Computed values

Task: estimate the r2SCAN+U result for KCoMn$_{2}$O$_{6}$ [C2/m].
Answer: maximum local magnetic moment 2.66 Bohr magnetons, saturation magnetisation μ_0M_s 0.52 T and min(E$_{non}$-FM) − E$_{FM}$ 0.0 meV per magnetic atom

Q: What does DFT (r2SCAN) give for Zn$_{3}$MnS$_{4}$ [I-42m]?
A: The magnetic moment per atom is 0.00 Bohr magnetons per atom.

Task: estimate the DFT (PBE) result for CrPdAs [P-62m].
Answer: magnetic moment per atom 1.06 Bohr magnetons per atom

Q: What does DFT (PBE) give for K$_{3}$Ta$_{3}$O$_{6}$(BO$_{3}$)$_{2}$ [P-62m]?
A: The bulk elastic modulus is 151 GPa.

Task: estimate the r2SCAN+D4 result for iodyl fluoride [Pnma].
Answer: V/N 15.9 Å³ per atom

Q: What does DD-r2SCANH with spin-orbit coupling give for BaPa$_{2}$O$_{6}$ [P-3m1]?
A: The smallest vertical gap relative to the band gap E$_{g}$, both from DD-r2SCANH is 0.12 eV.

Task: estimate the DFT (r2SCAN) result for Li3Al2(PO4)3 [C2].
Answer: V/N 12.2 Å³ per atom

Task: estimate the DFT (r2SCAN) result for magnesium perchlorate [P-3].
Answer: magnetic moment per atom 0.00 Bohr magnetons per atom

Q: What does r2SCAN+U give for Cs3NiO2(O2)2 [P-1]?
A: The density is 3.75 g/cm³ and the ΔE vs. competing phases is 40 meV atom⁻¹.

Task: estimate the r2SCAN+rVV10 result for lead bismuth oxybromide [I4mm].
Answer: magnetic moment per atom 0.00 Bohr magnetons per atom

Task: estimate the DFT (r2SCAN) result for FePtSb [F-43m].
Answer: formation energy -0.23 eV/atom

Task: estimate the DFT (PBE) result for Ta$_{4}$Mo$_{7}$B$_{8}$ [Immm] (treated as non-magnetic).
Answer: V/N 11.7 Å³ per atom

Q: What does DD-r2SCANH with spin-orbit coupling give for Sr$_{2}$SiP$_{4}$ [I-42d]?
A: The smallest vertical gap relative to the band gap E$_{g}$, both from DD-r2SCANH is 0.09 eV.

Q: What does DFT (r2SCAN) give for NiOsAl2 [I4/mmm]?
A: The bulk elastic modulus is 212 GPa.

Q: What does DFT (r2SCAN) give for ThScAs [I4/mmm]?
A: The formation energy is -1.02 eV/atom.

Q: What does DFT (PBE) give for HfCo$_{2}$Si$_{2}$ [I4/mmm]?
A: The density is 8.75 g/cm³, the ΔE vs. competing phases is 0 meV atom⁻¹, the cohesive energy is 5.87 eV/atom and the electronic density of states at the Fermi level N(E$_{F}$) is 0.50 per eV per atom.